When bis(tert-butylimido)bis(dimethylamido)molybdenum adsorbed on a full inhibitor layer of acetylacetone (enol) (bound by Hacac + NH2* → C5H7O2* + NH3; 3.4 per nm²), less one molecule per cell, on a-Si3N4 with 4.3 NH2/nm² and 4.3 NH/nm² (1.16 nm² cell, gas at 10 Pa) is calculated with transition-state theory on ωB97M-V//r2SCAN+rVV10 (remark: not checked against measurements; crowded by its periodic images; one patch of a glass that a learned potential made; the slab has a lower form; with estimated vibrations), the lg θeq for molecular adsorption at 250 °C, with no reactions considered is -7.0.
When the gas-phase ion-pair formation e⁻ + AlH(NEtMe) → AlH⁻ + NEtMe⁺ (rearranged) + e⁻ is calculated with r2SCAN-D4//ωB97X-D3(BJ) (remark: not checked against measurements), the thermochemical onset at 0 K is 7.54 eV.
We ran LAK + defect scattering theory on a native iridium interstitial (Ir_i) in IrAl (#221) (remark: not checked against measurements; a host atom left its site as it relaxed; spin-orbit coupling would change it) and found that its residual resistivity per atomic percent in the dilute limit is 83.2 μΩ cm per at.%.
We ran r2SCAN ΔSCF on r2SCAN+rVV10 geometries on a Cl atom (in Cl2Si; bonded to Si) of reacted Si2Cl6 (split into ClSi (on W), Cl2Si (on W) and 3 × Cl (on W)) on clean W(110) (coverage 0.88 per nm²) (remark: its lab check passed, but had no case like this; other products may be lower) and found that its chlorine 2p3/2 electron binding energy below the Fermi level after calibration against a single experimental peak is 198.88 eV.
We ran PBEsol on the band of the rock of CH3 bonded to Si (mixed with the motion of the slab's own bonds; antisymmetric Si-C stretch of CH3 bonded to Si; the 3rd highest in wavenumber of 3 such; one mode per cell) at the reacting site after the step O-H* + O-SiMe2(NMe2)* → (O)2SiMe2* + HNMe2 (earlier: SiMe2(NMe2)2 binds at O-H and loses NMe2 as HNMe2) on amorphous SiO2 surface with 4.1 OH groups per nm² (1.5 nm² cell) (remark: not checked against measurements; one small patch, and a learned potential made the glass; the product may have lower forms; less sure, as it couples to atoms that were held) and found that its absolute IR intensity A per cell (E-field perpendicular to the surface) is 0.0 km/mol.
We ran rev-vdW-DF2 on the dissociation of adsorbed CH3NH2 into adsorbed CH3 and NH2 on Si-terminated hexagonal MoSi2(10-11) (remark: this method missed its lab check) and found that its activation energy from the adsorbed reactant is 2.11 eV and its apparent activation energy relative to the gas-phase reactant is 0.82 eV.
When the reaction Ti(CH3CH(CH3)O)2* → Ti(CH3CH(CH3)O)* + CH3CH(CH3)O* on Si-terminated C49-TiSi2(021) (axes a < c < b) is calculated with harmonic transition-state theory on rev-vdW-DF2 (remark: this method missed its lab check on barriers; the surface itself rearranges), the base-10 logarithm of the forward reaction rate constant in s⁻¹ at 200 °C is 7.8, the base-10 logarithm of the forward reaction rate constant in s⁻¹ at 300 °C is 8.8 and the base-10 logarithm of the forward reaction rate constant in s⁻¹ at 400 °C is 9.5.
When W_5 on TiN(111) with the next N plane completely substituted by NH groups is calculated with r2SCAN+rVV10 (remark: an idealized termination; this method missed its lab check; reactions weren't searched for, so a lower one may exist), the relative energy of the surface-bond-cleaving geometry versus the lowest-lying intact geometry is -2.35 eV.
We ran r2SCAN+rVV10 on the reaction Si-N + NH3 → Si-NH2 + H-N of one molecule with one Si-N bond in glassy Si2N2O (at one 1.76 Å bond picked for a low transition state, with the attacked Si bonded to 2 O and 2 N, and the leaving N to 3 Si at angles of 116° and 130° to the bond, at the transition state) (remark: a learned potential made the glass) and found that its Bader atomic charge Q of the attacked silicon centre is 3.19 e, its atoms-in-molecules (AIM) net charge of the leaving nitrogen is -2.24 e, its Bader charge of the nitrogen from the molecule is -1.53 e and its partial charge (Bader) on the transferred H is 0.54 e.
We ran LC-ωPBE-D3(BJ)/SMD//B3LYP-D4 with no outer waters on ligand substitution in aqueous medium ([Ti(C2H4NO2)(OH)3(H2O)] + C2H5NO2 ⇄ [Ti(C2H4NO2)2(OH)2] + 2 H2O) (ligand, in any protonation state: glycinate) (remark: not checked against measurements, and ωB97M-V/SMD's mean absolute error on binding constants is 8.1 log units) and found that its decimal logarithm of the equilibrium constant K at 25 °C is 4.5.
When In3 cluster on Cu(111) (lowest form found, unreacted with the surface) is calculated with RPBE (remark: the same calculation in r2SCAN+rVV10 missed its lab check), the binding energy per atom relative to isolated adatoms (positive = bound) is -0.02 eV, the binding energy of one atom to the rest of the adsorbed cluster, relative to an isolated adatom (positive if bound) is -0.01 eV and the average binding energy per atom of the supported cluster, free-atom reference (positive = bound) is 2.15 eV.
We ran HSE06 ΔSCF on HSE06+D3(BJ) geometries on an O atom (bonded to 2 Al at 1.71 to 1.75 Å with an angle of 133°; 6.0 Å into the amorphous Al2O3 from the interface) in a stack of amorphous Al2O3 film on a monolayer of WSe2 (remark: atoms' shifts narrowly missed their lab check; one small model of the interface) and found that its ΔBE(O 1s) vs. the amorphous Al2O3 interior mean is -1.50 eV.
When the removal of one chlorine atom from an isolated TaClBr2 molecule to leave TaBr2 is calculated with ωB97M-V//ωB97X-D3(BJ) (remark: not checked against measurements; a ground state's spin is unsure), the bond cleavage energy at 0 K is 4.81 eV.
We ran scalar-relativistic PBE0 on the F + Ba system (two neutral atoms in free space) (lowest electronic state found, relative to the separate atoms) (remark: not checked against measurements) and found that its pair interaction energy at an interatomic distance of 1.1 Å is 42.40 eV, its pair interaction energy at an interatomic distance of 1.2 Å is 24.19 eV, its pair interaction energy at an interatomic distance of 1.3 Å is 13.10 eV, its pair interaction energy at an interatomic distance of 1.4 Å is 6.135 eV, its pair interaction energy at an interatomic distance of 1.5 Å is 1.614 eV and its pair interaction energy at an interatomic distance of 1.6 Å is -1.385 eV.
When a short-circuited metal-ferroelectric-metal capacitor of P4mm BaTiO3(001) with SrO-terminated SrRuO3(001) as the metal (17 cation planes thick, ending in TiO2, cubic perovskite SrRuO3 strained to fit the film, abrupt single-domain model, with Zr in place of all the outermost cations at its top interface, at the top electrode) is calculated with PBEsol with a finer k-mesh on r2SCAN+rVV10 geometries (remark: the same calculation in r2SCAN+rVV10 missed its lab check; a band edge is near the Fermi level in r2SCAN+rVV10, so carriers may spill into the film; includes any change in the interface's bonding), the electron barrier with polarization pointing away from the electrode minus that with it pointing toward the electrode is 0.24 eV.
When the Na + Ag system (two neutral atoms in free space) (lowest electronic state found, spin-unrestricted) is calculated with scalar-relativistic Hartree-Fock (remark: unlike r2SCAN's), the N↑ − N↓ at 1.1 Å separation is 2.
When the removal of one sulfur atom from an isolated CrS2 molecule to leave CrS is calculated with r2SCAN-D4//ωB97X-D3(BJ) (remark: not checked against measurements), the bond cleavage energy at 0 K is 3.76 eV.
We ran r2SCAN-D4//ωB97X-D3(BJ) on the gas-phase dissociative electron attachment e⁻ + ZnEt(nPr) → Zn(nPr)⁻ + C2H5 (remark: not checked against measurements) and found that its thermochemical onset at 0 K is 1.82 eV.
We ran scalar-relativistic ωB97M-V on the Be + Zn system (two neutral atoms in free space) (lowest electronic state found, relative to the separate atoms) (remark: not checked against measurements) and found that its pair interaction energy at an interatomic distance of 1.4 Å is 6.695 eV, its pair interaction energy at an interatomic distance of 1.5 Å is 4.941 eV, its pair interaction energy at an interatomic distance of 1.6 Å is 3.710 eV, its pair interaction energy at an interatomic distance of 1.8 Å is 1.871 eV, its pair interaction energy at an interatomic distance of 2 Å is 0.916 eV and its pair interaction energy at an interatomic distance of 2.2 Å is 0.432 eV.
When an H atom (neighbours In at 1.83 Å (which has 4 O), In at 2.23 Å (5 O); nearest O at 2.67 and 2.70 Å) at interstitial H (charge -1; as H on metal; nearest metals In at 1.8 Å, In at 2.2 Å, In at 2.8 Å, In at 3.4 Å and In at 3.5 Å) in non-crystalline In2O3 is calculated with LAK on r2SCAN geometries (remark: such values missed their lab check, which had only other elements; a learned potential made the glass; usually not the lowest form at this charge), the nuclear quadrupole coupling constant C_Q of ²H is 0.038 MHz and the quadrupole asymmetry parameter η is 0.41.
When the vacancy-vacancy pair (V_C–V_C) in 4H-silicon carbide (4H polytype, charge -1, spin 1/2, on the quasi-cubic site of C and the quasi-cubic site of C, about C1 symmetry, nucleus: Si with 2 C at 2.14 to 2.16 Å and 3 Si at 2.33 to 2.45 Å, 3.91 Å from the atom with the most spin) is calculated with PBEsol on HSE06 geometries (remark: the isotropic part lacks core polarization), the isotropic hyperfine constant a(²⁹Si) is -104 MHz and the ²⁹Si anisotropic HFCC A_aniso (A∥ = A_iso + 2A_aniso) is -0.90 MHz.
We ran CCSD(T)//ωB97X-D3(BJ) on the electron-induced cleavage of a free Ni(CO)2(NH3) molecule into neutral Ni(CO)(NH3), the CO⁺ fragment ion and 2 outgoing electrons (remark: not checked against measurements) and found that its thermochemical onset at 0 K is 15.11 eV.
When a Si atom (bonded to 3 Si at 2.35 to 2.39 Å; 0.0 Å from the defect's centre; 0.3 Å into the Si from the Si/SiO2 interface at the channel's upper face) at a Si dangling bond (backed by three Si) (charge -1; 0.3 Å into the Si from the Si/SiO2 interface at the channel's upper face) in a stack of Al-doped HfO2/SiO2/Si(001) is calculated with PBEsol ΔSCF on HSE06 geometries (remark: atoms' shifts narrowly missed their lab check; one small model of the interface; the frozen core made Si's shifts 12% too large in test molecules), the Si 2p core-level shift (CLS) referenced to the same atom in the defect-free cell is -1.19 eV, the Si 2p initial-state shift referenced to the same atom without the defect is -0.92 eV and the final-state component of the Si 2p CLS vs. the same atom in the defect-free cell is -0.27 eV.
We ran LAK on Sr3Al2Si2 (Immm) (r2SCAN structure, axes a < b < c) and found that its G/A (ballistic) across (111) is 0.219 ×10¹⁵ S/m².